Within r2SCAN+SOC, positive charge carriers (holes) in BaSn₂F₆ [#15] is found to have a Seebeck coefficient at room temperature and a carrier concentration of 1e+18 cm⁻³ of 690 μV K⁻¹, a Seebeck coefficient at room temperature and a carrier concentration of 1e+19 cm⁻³ of 492 μV K⁻¹, a Seebeck coefficient at room temperature and a carrier concentration of 1e+20 cm⁻³ of 295 μV K⁻¹ and a Seebeck coefficient at room temperature and a carrier concentration of 1e+21 cm⁻³ of 113 μV K⁻¹.